compound  symmetry  system  functional  remark  result
MgHgTe2  R3m  temperature: 300  r2SCAN+rVV10  -  lattice thermal conductivity in its best direction at 300 K by the Boltzmann equation in r2SCAN 1.76 W/(m K); mean lattice thermal conductivity with one isotope of each element at 300 K by the Boltzmann equation in r2SCAN 1.53 W/(m K); share of the heat-carrying phonons' scattering that is by four-phonon collisions at 300 K by the Boltzmann equation in r2SCAN 33.9 %; free path beyond which half of the heat is carried at 300 K by the Boltzmann equation in r2SCAN 16.1 nm; lattice thermal conductivity along a at 300 K by the Boltzmann equation in r2SCAN 1.76 W/(m K); lattice thermal conductivity along b at 300 K by the Boltzmann equation in r2SCAN 1.76 W/(m K)
Sr2LaW2N6  I4/mmm  temperature: 300  r2SCAN meta-GGA  without scattering by electrons; metallic, and in good metals electrons carry most of the heat; the lattice part leaves out scattering by electrons, so may be too high  lattice thermal conductivity in its best direction at 300 K by the Boltzmann equation in r2SCAN 13.83 W/(m K); mean lattice thermal conductivity with one isotope of each element at 300 K by the Boltzmann equation in r2SCAN 11.27 W/(m K); lattice thermal conductivity along a at 300 K by the Boltzmann equation in r2SCAN 13.83 W/(m K); lattice thermal conductivity along b at 300 K by the Boltzmann equation in r2SCAN 13.83 W/(m K); lattice thermal conductivity along c at 300 K by the Boltzmann equation in r2SCAN 5.96 W/(m K)